Simulation summary

Zr2CN (R-3m, no. 166) / Meep, on r2SCAN / wire-grid extinction ratio (ER) at λ = 365 nm 17.9 dB / wire-grid transmittance T at λ = 365 nm 70 %
barium hexaselenohypodiphosphate (P21/c, no. 14) / r2SCAN / density 4.54 g/cm3 / energy relative to the most stable decomposition products -71 meV/atom / cohesion energy 3.81 eV/atom